r2SCAN predicts that cubic HfC (hafnium carbide) (Fm-3m, #225) (sheared along [11-2] on (111), cell otherwise free to relax) (remark: past the first instability in r2SCAN) has a strain normal to the plane (at 21% shear strain) of 3.3 %, a strain normal to the plane (at 24.5% shear strain) of 4.4 %, a strain normal to the plane (at 28% shear strain) of 5.6 %, a strain normal to the plane (at 31.5% shear strain) of 7.0 %, a strain normal to the plane (at 35% shear strain) of 8.5 % and a strain normal to the plane (at 38.5% shear strain) of 10.2 %.

r2SCAN on r2SCAN+rVV10 geometries predicts that a B atom (bonded to 3 H, and to O of the surface) of intact adsorbed BH3 on a-HfO2 (6.7 OH/nm²) (adsorption density 0.84 nm⁻²) (remark: one small patch, and a learned potential made the glass) has a Bader charge of B (ground state) of 1.92 e, a Bader charge of B (with the core hole, counting its charge) of 0.41 e and an adsorbate's gain of Bader electrons with the core hole (which overstates the charge transfer) of 0.54.

r2SCAN predicts that an O atom (bonded to 4 Zn; 3.02 Å from the defect) at an O vacancy with one H 3.7 Å away (charge -1; as H on metal; the missing O was bonded to 4 Zn; the metals nearest to the vacant site are Zn at 1.3 Å, Zn at 1.7 Å, Zn at 1.7 Å, Zn at 2.8 Å and In at 3.3 Å) in amorphous In-Zn oxide (In:Zn = 1:3) (remark: not checked against measurements; a learned potential made the glass; it may ionize in a larger cell; metals trap two of the electrons, and in HSE06 such forms are almost never as stable as charge +1; includes a lasting rearrangement of the glass; without the cell's charged background, about 0.2 eV higher per unit of positive charge; with the core hole its sign may differ) has an initial-state O 1s binding-energy shift (relative to its element's mean in the defect-free film) of -0.16 eV and an initial-state O 1s binding-energy shift (relative to the same atom without the defect) of -0.35 eV.

r2SCAN with semicore states predicts that an O atom (bonded to 4 In at 2.11 to 2.27 Å) (the lower in coupling of 2 such) in amorphous In-Ga-Zn oxide (In:Ga:Zn = 10:1:1) (defect-free, quenched sample 5) (remark: such values missed their lab check; a learned potential made the glass) has a quadrupole coupling C_Q of ¹⁷O of 1.53 MHz.